With DFT-r2SCAN, we obtain for LaB2C2 (space group I4/mcm) an ε2^inter(0.5 eV) of 2.4, an ε2^inter(0.75 eV) of 0.79, an ε2^inter(1 eV) of 0.52, an ε2^inter(1.25 eV) of 0.81, an ε2^inter(1.5 eV) of 2.0 and an ε2^inter(2 eV) of 6.1.
With DFT-r2SCAN, we obtain for BiTlP2S6 (space group P2_1) a thallium electric field gradient (Vzz) of -2.54 ×10²¹ V/m², a η of the EFG at Tl of 0.87, a bismuth electric field gradient (Vzz) of -12.6 ×10²¹ V/m², a η of the EFG at Bi of 0.71, an absolute value of eQV_zz/h at the bismuth nucleus of 129 MHz and a maximum bismuth nuclear quadrupole resonance (NQR) frequency of 20.6 MHz.